Calculated properties

We ran optPBE-vdW on Ta substituting for Nb in NbLaNaKO₅ (P4/nmm, no. 129) (substituted fraction x = 1/4) (remark: doubtful: it includes the strain energy of another functional's geometry) and found that its substitutional energy is -0.4 eV.
When a (1 0 0) slab of InRh₂Hf₂ (P4/mbm, no. 127) (slab thickness = 11.3 Å) is calculated with HSEsol, the E_vac − EF is 3.7 eV.